First-principles data

gaseous MoOCl⁺ (triplet, cation of: chlorooxomolybdenum) was studied in ωB97X-D3(BJ), where its d(Mo–O) equals 1.610 Å, its d(Mo–Cl) equals 2.201 Å and its Cl–Mo–O angle equals 120 degrees.
Within ωB97X-D3(BJ), gaseous MoO(NMe2)⁻ (triplet, anion of: (dimethylamido)oxomolybdenum) is found to have a d(Mo–O) of 1.699 Å, a d(Mo–N) of 1.987 Å and a N–Mo–O angle of 133 degrees.
Within ωB97X-D3(BJ), gaseous MoO2H⁻ (triplet, anion of: hydridodioxomolybdenum) is found to have a centre-to-ligand Mo–O distance of 1.730 Å, a d(Mo–H) of 1.784 Å, a H–Mo–O angle of 116 degrees and an angle subtended at Mo by two O atoms of 127 degrees.
gaseous MoO2Et2 was studied in PBE0-D3(BJ), where its distance from the central Mo to the ligand O atom equals 1.676 Å, its distance from the central Mo to the ligand C atom equals 2.105 Å, its partial charge on the central Mo from IAO population analysis equals 1.60 e and its Q_Bader of the central Mo equals 2.33 e.
gaseous MoO2Cl2(NMe3) was studied in PBE0-D3(BJ), where its distance from the central Mo to the ligand O atom equals 1.673 Å, its shortest Mo-Cl distance, centre to ligand equals 2.284 Å, its longest Mo-Cl bond length, centre to ligand equals 2.326 Å, its distance from the central Mo to the ligand N atom equals 2.369 Å, its partial charge on the central Mo from IAO population analysis equals 1.58 e and its Q_Bader of the central Mo equals 2.52 e.
gaseous Mo(O)HCl (name: chlorohydridooxomolybdenum) was studied in ωB97X-D3(BJ), where its d(Mo–O) equals 1.643 Å, its d(Mo–H) equals 1.721 Å, its d(Mo–Cl) equals 2.277 Å, its Cl–Mo–H angle equals 120 degrees, its Cl–Mo–O angle equals 128 degrees and its H–Mo–O angle equals 112 degrees.
Within ωB97X-D3(BJ), the gas-phase reaction MoH2Cp2 + Si(OH)(NH2)3 → MoH2(OSi(NH2)3)Cp + CpH (second reactant: a molecular model of a silanol on nitride; surface modeled: silicon nitride) is found to have a Mo-O distance (new bond, first product) of 1.84 Å, a Mayer bond order between the newly bonded Mo and O atoms in the first product of 0.94, a Hirshfeld partial charge on the Mo atom of the first product of 0.49 e, a new H–C bond length in the second product of 1.11 Å and a H-C Mayer BO (bond formed, product 2) of 0.92.
Within ωB97X-D3(BJ), the gas-phase protolysis MoH2Cp2 + CH3OH → MoH2(CH3O)Cp + CpH is found to have a Mo-O distance (new bond, first product) of 1.83 Å, a Mayer bond order between the newly bonded Mo and O atoms in the first product of 0.94, a Hirshfeld partial charge on the Mo atom of the first product of 0.45 e, a new H–C bond length in the second product of 1.11 Å and a H-C Mayer BO (bond formed, product 2) of 0.92.
gaseous MoO2Cl⁺ (singlet, cation of: chlorodioxomolybdenum) was studied in ωB97X-D3(BJ), where its centre-to-ligand Mo–O distance equals 1.634 Å, its d(Mo–Cl) equals 2.184 Å, its minimum Cl-Mo-O angle equals 109 degrees, its maximum Cl-Mo-O angle equals 110 degrees and its angle subtended at Mo by two O atoms equals 105 degrees.
Within ωB97X-D3(BJ), gaseous MoO2Cl2(AsH3) (name: (arsine)dichlorodioxomolybdenum) is found to have a centre-to-ligand Mo–O distance of 1.662 Å, a centre-to-ligand Mo–Cl distance of 2.293 Å, a d(Mo–As) of 2.870 Å, an As–Mo–Cl angle of 77 degrees, a minimum As-Mo-O angle of 86 degrees and a maximum As-Mo-O angle of 168 degrees.
the gas-phase reaction Mo(MeCp)(CO)2(NO) + Si(OH)4 → Mo(OSi(OH)3)(CO)2(NO) + MeCpH (second reactant: a molecular model of a silanol, in a model with no Si-H; surface modeled: silica; MeCpH: 1-methylcyclopentadiene) was studied in ωB97X-D3(BJ) (remark: the new group bends back onto the metal, which a surface may not allow), where its Mo-O distance (new bond, first product) equals 2.05 Å, its Mayer bond order between the newly bonded Mo and O atoms in the first product equals 0.55 and its Hirshfeld partial charge on the Mo atom of the first product equals 0.50 e.
gaseous Mo(O)H2⁻ (doublet, anion of: dihydridooxomolybdenum) was studied in ωB97X-D3(BJ) (remark: a ground state's spin is unsure), where its d(Mo–O) equals 1.671 Å, its centre-to-ligand Mo–H distance equals 1.786 Å, its angle subtended at Mo by two H atoms equals 128 degrees and its H–Mo–O angle equals 116 degrees.
Within ωB97X-D3(BJ), the gas-phase reaction Mo(N(CH3)2)4 + HOSiH2OSiH2OH → Mo(OSiH2OSiH2OH)(N(CH3)2)3 + HN(CH3)2 (second reactant: a molecular model of a pair of neighbouring silanols; surface modeled: silica) is found to have a Mo-O distance (new bond, first product) of 1.92 Å, a Mayer bond order between the newly bonded Mo and O atoms in the first product of 0.76, a Hirshfeld partial charge on the Mo atom of the first product of 0.69 e, a new H–N bond length in the second product of 1.01 Å and a H-N Mayer BO (bond formed, product 2) of 0.98.
the gas-phase protolysis MoO2Cl2 + CH3CH(CH3)OH → MoO2(CH3CH(CH3)O)Cl + HCl was studied in ωB97X-D3(BJ), where its Mo-O distance (new bond, first product) equals 1.84 Å, its Mayer bond order between the newly bonded Mo and O atoms in the first product equals 0.97, its Hirshfeld partial charge on the Mo atom of the first product equals 0.93 e, its new H–Cl bond length in the second product equals 1.28 Å and its H-Cl Mayer BO (bond formed, product 2) equals 0.99.
gaseous MoOCl3 was studied in PBE0-D3(BJ), where its distance from the central Mo to the ligand O atom equals 1.642 Å, its distance from the central Mo to the ligand Cl atom equals 2.248 Å, its partial charge on the central Mo from IAO population analysis equals 1.36 e and its Q_Bader of the central Mo equals 2.18 e.
Within ωB97X-D3(BJ), the vapor-phase conversion of MoOCl3 and CO to MoCl3 and CO2 via oxygen transfer is found to have a r(Mo–O) of the reacting bond in the first reactant of 1.64 Å, a MBO of the reacting Mo–O bond in reactant 1 of 2.10 and a Mo partial charge in the first reactant (Hirshfeld scheme) of 0.76 e.
gaseous MoO (name: molybdenum monoxide) was studied in ωB97X-D3(BJ), where its d(Mo–O) equals 1.678 Å.
Within ωB97X-D3(BJ), gaseous Mo(O)H2⁺ (doublet, cation of: dihydridooxomolybdenum) is found to have a d(Mo–O) of 1.602 Å, a centre-to-ligand Mo–H distance of 1.653 Å, an angle subtended at Mo by two H atoms of 59 degrees and a H–Mo–O angle of 98 degrees.
Within ωB97X-D3(BJ), gaseous MoOF3 (name: trifluorooxomolybdenum) is found to have a d(Mo–O) of 1.644 Å, a centre-to-ligand Mo–F distance of 1.854 Å, a minimum bond angle θ(F–Mo–F) of 96 degrees, a maximum F-Mo-F angle of 109 degrees, a minimum F-Mo-O angle of 108 degrees and a maximum F-Mo-O angle of 123 degrees.
gaseous MoO(NMe2)2⁻ (doublet, anion of: bis(dimethylamido)oxomolybdenum) was studied in ωB97X-D3(BJ), where its d(Mo–O) equals 1.700 Å, its shortest central atom–ligand distance d(Mo–N) equals 2.006 Å, its longest Mo–N distance from the central atom to a ligand equals 2.017 Å, its angle subtended at Mo by two N atoms equals 114 degrees, its minimum N-Mo-O angle equals 120 degrees and its maximum N-Mo-O angle equals 124 degrees.
gaseous MoO(NH2)⁻ (triplet, anion of: amidooxomolybdenum) was studied in ωB97X-D3(BJ), where its d(Mo–O) equals 1.699 Å, its d(Mo–N) equals 1.987 Å and its N–Mo–O angle equals 136 degrees.
Within ωB97X-D3(BJ), gaseous MoO2Cl(NEt2)⁻ (doublet, anion of: chloro(diethylamido)dioxomolybdenum) is found to have a centre-to-ligand Mo–O distance of 1.715 Å, a d(Mo–Cl) of 2.384 Å, a d(Mo–N) of 1.982 Å, a Cl–Mo–N angle of 96 degrees, a minimum Cl-Mo-O angle of 113 degrees and a maximum Cl-Mo-O angle of 114 degrees.
Within ωB97X-D3(BJ), the reactant complex of the gas-phase reaction MoH2Cp2 + HOSiH2OSiH2OH → MoH(OSiH2OSiH2OH)Cp2 + H2 (singlet; path: proton relay through the neighboring OH; second reactant: a molecular model of a pair of neighbouring silanols; surface modeled: silica) is found to have a r(Mo–O) for the bond made in the reaction of 3.66 Å, a Mo–O Mayer BO (bond made in the reaction) of 0.00, an internuclear distance R(H–H) of the bond created by the reaction of 1.91 Å, a H–H Mayer bond order (bond formed in the reaction) of 0.04, a r(H–O) for the bond made in the reaction of 4.14 Å and a H–O Mayer BO (bond made in the reaction) of 0.00.
the transition state of the gas-phase oxygen transfer MoO2F2 + CO → MoOF2 + CO2 (triplet path) was studied in ωB97X-D3(BJ), where its Mo···O separation in the bond undergoing cleavage equals 1.95 Å, its Mayer bond order (MBO) of the Mo–O bond being broken equals 0.80, its length of the forming C–O bond equals 1.92 Å and its Mayer bond index for the forming C-O bond equals 0.28.